Crystal	Symmetry	Case	Functional	Result	measured
Al$_{4}$KNa$_{3}$O$_{16}$Si$_{4}$	I$\bar{4}$	-	r²SCAN, of the electrons alone, at long wavelengths	refractive index 1.513; birefringence δ 0.004	Al4KNa3O16Si4 (nepheline, P63): refractive index 1.536 (at 589 nm, along c); Al4KNa3O16Si4 (nepheline, P63): size of the birefringence 0.004 (at 589 nm)
PSiTc	C2/m	-	PBEsol, Reuss's bound at 300 K	Reuss-averaged bulk modulus at room temperature (PBEsol) 198 GPa	-
GeHg$_{3}$Sr	I4mm	-	r2SCAN meta-GGA	cell volume per atom 25.6 Å³/atom	-
AlCd$_{4}$LiSc$_{2}$	P4/mmm	-	r2SCAN meta-GGA	300 K resistivity of 8-nm-wide square nanowires calculated with the r²SCAN functional 24.7 μΩ-cm	-
BaNa$_{2}$O	P4/nmm	-	r²SCAN+rVV10	magnetic moment per atom 0.00 μB/atom	-
GaLiZn	P6$_{3}$/mmc	-	r2SCAN meta-GGA	decomposition energy ΔE$_{d}$ (compound minus competing phases) 29 meV atom⁻¹; DOS(E$_{F}$) 0.23 per eV per atom	-
half-Heusler AuBiCa	-	-	r2SCAN meta-GGA	fraction of incident solar radiation absorbed by a flat surface 53 %; LSPR quality factor −ε′/ε″ (λ = 633 nm) 0.00; optical reflectivity at a wavelength of 633 nm 48 %; T$_{vis}$ (daylight, 10 nm thick film) 24 %	-
BaOSnTe	P4/nmm	-	r2SCAN meta-GGA	magnetic moment per atom 0.00 μB/atom	-
SrRu2Si2	I4/mmm	-	r2SCAN meta-GGA	cell volume per atom 18.4 Å³/atom	-
KSeTl	P4/nmm	-	r2SCAN meta-GGA	optical dielectric constant 5.85; lowest zone-center optical phonon frequency 14 1/cm; frequency of the highest optical mode at the Γ point (LO–TO splitting included) 197 1/cm; mean polar phonon frequency 29 1/cm	-
TlAlF4	P4/mmm	-	r²SCAN+rVV10	ρ$_{calc}$ 6.19 g cm⁻³; cohesive energy 4.89 eV per atom	density 6.09 g/cm³ (tetragonal)
NaCl-type barium sulfide	-	-	r²SCAN+rVV10	computed Kane energy E$_{P}$ of the lowest direct interband transition 2.24 eV	-
SrCuScTe3	Cmcm	-	r²SCAN+rVV10	magnetic moment per atom 0.00 μB/atom	-
TeO$_{2}$ (tellurium dioxide)	P3$_{1}$21	-	G0W0@r²SCAN (with r²SCAN's spin-orbit coupling added)	minimum vertical band gap from one-shot GW with spin-orbit coupling 4.24 eV; computed difference between the direct and fundamental band gaps (G0W0+SOC) 0.13 eV	-
scheelite-type silver pertechnetate	-	-	r2SCAN meta-GGA	static ε$_{r}$ 9.0	-
Na2O2	P-62m	-	r2SCAN meta-GGA	hole effective mass in the heaviest direction 5.17 m₀; separation ΔE between the top valence band and the next lower band at the hole band edge 0.00 eV; smallest vertical gap to the next band up among states near the conduction band edge 0.57 eV; minimum energy spacing between the highest and second-highest valence bands near the band edge 0.00 eV; absolute CBM offset between spin channels 0.00 eV; energy separation between the VBM and the opposite-spin valence band edge 0.00 eV	-
CaMg$_{3}$Pd$_{2}$	P6/mmm	wavelength: 532, thickness: 10	PBEsol, for the best-conducting or the mean polarisation	lowest plasmon energy ħω_p (highest-conductivity or averaged polarization) 7.11 eV	-
KO$_{4}$TlW	P$\bar{1}$	-	r²SCAN+rVV10	E$_{f}$ -2.07 eV per atom	-
O$_{10}$P$_{2}$Sn$_{5}$	C2	-	HSE06 hybrid DFT	computed bandgap energy 2.47 eV	-
Cs$_{2}$I$_{6}$MnV	Fm$\bar{3}$m	-	r²SCAN+U	magnetic moment per atom 0.80 μB/atom	-
Ni3CdZn2	P4/mmm	-	linear response in PBEsol	electron-phonon mass enhancement parameter λ 0.13	-
BaKP	Pnma	-	r²SCAN+rVV10	lowest zone-center optical phonon frequency 52 1/cm; frequency of the highest optical mode at the Γ point (LO–TO splitting included) 247 1/cm; mean polar phonon frequency 178 1/cm	-
Cd$_{3}$Cu$_{2}$Pd$_{2}$Sn	R$\bar{3}$m	-	r²SCAN+rVV10	hyperbolic window width ΔE 0.00 eV; C* value in CIELAB colour space 15; CIELAB lightness 75; a* value 14; CIELAB b* 5; plasma energy (minimum over polarisation directions) 7.00 eV	-
AgCuGa$_{2}$O$_{4}$	R$\bar{3}$m	-	r2SCAN meta-GGA	cell volume per atom 11.4 Å³/atom	-
Ca$_{2}$Cl$_{3}$NNa$_{2}$	P$\bar{3}$m1	-	r2SCAN meta-GGA	ρ$_{calc}$ 2.54 g cm⁻³; decomposition energy ΔE$_{d}$ (compound minus competing phases) 25 meV atom⁻¹; cohesive energy 3.81 eV per atom	-
NaBe2F5	C2/c	-	r2SCAN meta-GGA	E$_{f}$ -3.31 eV per atom	-
C6H4O4N4	P-1	-	a fit to the RPA's screening (on r²SCAN's bands)	inverse screening length μ 1.30 Å⁻¹	-
MgNi$_{4}$Th	F$\bar{4}$3m	-	r2SCAN meta-GGA	magnetic moment per atom 0.00 μB/atom	-
Al$_{16}$Ir$_{7}$Li$_{6}$	Fm$\bar{3}$m	-	r2SCAN meta-GGA	redness minus yellowness (a* − b*) -20	-
Tl2MgSiSe4	I-42m	-	r²SCAN+rVV10	E$_{f}$ -0.78 eV per atom	-
PRhSm	I4$_{1}$md	-	PBEsol, fully quasi-harmonic	average linear CTE at room temperature from full quasi-harmonic PBEsol calculations 8.2 ppm/K	-
CsP$_{2}$S$_{6}$Sb	P2$_{1}$	-	r2SCAN meta-GGA	cell volume per atom 28.2 Å³/atom	-